Computed values

With HISS, we obtain for Ag2CuAsTe4 (No. 82) (ε_biax = +1% in the (110) plane) (remark: doubtful) a calculated smallest direct gap of 0.571 eV. With DFT-PBEsol, we obtain for La3ZnGa2 (P4/mmm) an atomic volume of 25.4 Å^3/atom. With hybrid DFT (HSE06), we obtain for cadmium mercury sulfide (CdHgS2) (No. 122) (ε_biax = +1% in the (100) plane) an atomic volume of 25.9 Å^3/atom. Calculations on Co2NiSi3 (C2/m) with DFT-PBEsol yield an atomic volume of 10.9 Å^3/atom. With HISS, we obtain for PbHgSeTe (Cm) a directionally averaged hole effective mass (harmonic mean) of 0.257 mₑ. With DFT (r2SCAN), we obtain for sodium bisulfide (No. 87) a calculated smallest direct gap of 3.534 eV. With HSE06+BSE, we obtain for rhombohedral Ba2BiTaO6 a refractive index at 589 nm including excitonic effects of 2.452. Calculations on In2BP3 (I-4m2) with mBJ yield a calculated bandgap of 1.00 eV. Calculations on nickel zinc antimonide (Ni2ZnSb) (No. 225) with DFT-PBEsol yield a density of states within about 0.2 eV of the Fermi energy of 0.354 states/eV per atom, an average v_F of 6.944 10⁵ m/s, a polarization-averaged intraband plasma energy of 5.780 eV and a ⟨ρλ⟩ (orientational average) of 10.37 10⁻¹⁶ Ω m². With HSEsol, we obtain for Lu2RuP (Amm2) a calculated bandgap of 0.00 eV. With DFT (r2SCAN), we obtain for the Hf-Ag-Cu-In compound HfAgCuIn (No. 216) (remark: doubtful: two programs disagree under PBEsol) an intrinsic resistivity at 300 K of 16.1 μΩ cm. Calculations on MgMoN2 (P63/mmc) (+1.5% biaxial strain in the (10-10) plane) with r2SCAN+D3(BJ) yield a static dielectric constant κ of 15.5. Calculations on Al2PSb (No. 12) with DFT (r2SCAN) yield a frequency of the lowest Γ-point optical mode (negative values denote imaginary frequencies) of 112.0 cm^-1. With HISS, we obtain for In2Ga2AlSb5 (I-4m2) an electron effective mass of 0.06 mₑ. Calculations on Ca2PBr (No. 166) with PET-OMAD-S (machine-learned potential) yield a formation energy of -1.64 eV/atom. Calculations on Pd2AuCu (P4/mmm) with MACE-MPA-0 (machine-learned potential) yield a frequency of the lowest Γ-point optical mode (negative values denote imaginary frequencies) of 91.50 cm^-1. With r2SCAN+SOC, we obtain for Ga3Al2N4Sb (No. 8) a density of states within about 0.2 eV of the Fermi energy of 0.129 states/eV per atom. Calculations on Al3B2P3As2 (No. 160) (ε_biax = +1.5% in the (0001) plane) with hybrid DFT (HSE06) yield a lattice parameter a of 3.713 Å, a c lattice constant of 45.55 Å, a density ρ of 3.162 g/cm3, a mean nearest-neighbour (NN) spacing of 2.190 Å, a shortest bond length from As to its first coordination sphere of 2.075 Å and a d_max from As to its first coordination shell of 2.467 Å. With HISS, we obtain for calcium indium gallium phosphide (Ca2InGaP2) (No. 99) (at p = 3 GPa) (remark: without LO-TO splitting) a highest phonon wavenumber at q = 0 (without LO–TO splitting) of 412 cm^-1. With SevenNet-l3i5+D3(BJ) (machine-learned potential), we obtain for sodium aluminum gallium telluride (Na2AlGaTe4) (No. 121) a frequency of the lowest Γ-point optical mode (negative values denote imaginary frequencies) of 52.30 cm^-1. Calculations on K2Na2SeTe (No. 99) with PET-MAD-S 1.6 (machine-learned potential) yield a compression modulus of 21 GPa. Calculations on tantalum vanadium carbide (Ta2VC) (No. 194) with DFT (r2SCAN) yield a density ρ of 12.49 g/cm3, a mean nearest-neighbour (NN) spacing of 2.348 Å, a lattice parameter a of 3.038 Å, a c lattice constant of 14.13 Å and a ⟨d⟩ from the Ta site to its 3 NNs of 2.186 Å. Calculations on lanthanum rhodium germanide (La2Rh3Ge) (No. 166) (ε_biax = -3% in the (0001) plane) with DFT (r2SCAN) (remark: without LO-TO splitting) yield a highest phonon wavenumber at q = 0 (without LO–TO splitting) of 261 cm^-1. With DFT (r2SCAN), we obtain for Sr3Sc2O7 (I4/mmm) a frequency of the lowest Γ-point optical mode (negative values denote imaginary frequencies) of 59.03 cm^-1. Calculations on Zn2BiSbO6 (R-3) with hybrid DFT (HSE06) (remark: doubtful: two programs disagree under PBEsol) yield a frequency of the lowest Γ-point optical mode (negative values denote imaginary frequencies) of -41.90 cm^-1. Calculations on LiAlSe2O8 (No. 12) with r2SCAN+D3(BJ) yield a static dielectric constant κ of 8.0. With DFT (r2SCAN), we obtain for zinc tantalum niobium nitride (Zn4TaNbN6) (No. 5) a ⟨d⟩ from the Zn site to its 5 NNs of 2.229 Å. With optB88-vdW, we obtain for zirconium niobium nitride (ZrNbN2) (No. 123) (sheared by +3.38% between the [110] and [001] axes) a density of states within about 0.2 eV of the Fermi energy of 0.464 states/eV per atom, an average v_F of 7.991 10⁵ m/s, an elastic strain energy of 3.885 meV atom⁻¹ and a σ_shear of 3.442 GPa. With DFT (r2SCAN), we obtain for Ti2MoGa (Fm-3m) a density ρ of 6.944 g/cm3, a mean nearest-neighbour (NN) spacing of 2.728 Å, a lattice parameter a of 6.300 Å and a ⟨d⟩ from the Ga site to its 8 NNs of 2.728 Å. With DFT (r2SCAN), we obtain for MgCd4SeTe4 (No. 44) a density ρ of 5.255 g/cm3, a mean nearest-neighbour (NN) spacing of 2.778 Å, a lattice parameter a of 4.574 Å, a lattice parameter b of 4.575 Å, a c lattice constant of 32.12 Å and a ⟨d⟩ from the Cd site to its 4 NNs of 2.796 Å. With MACE-MPA-0 (machine-learned potential), we obtain for Ba2ScO3 (Immm) (+0.75% uniaxial strain along [001]) a frequency of the lowest Γ-point optical mode (negative values denote imaginary frequencies) of 69.97 cm^-1. Calculations on VSeBr (No. 11) (at p = 6 GPa) with HSE06+D3 yield a lattice parameter a of 5.724 Å, a lattice parameter b of 3.542 Å, a c lattice constant of 5.966 Å, a density ρ of 5.760 g/cm3, a mean nearest-neighbour (NN) spacing of 2.445 Å and a shortest bond length from Se to its first coordination sphere of 2.373 Å.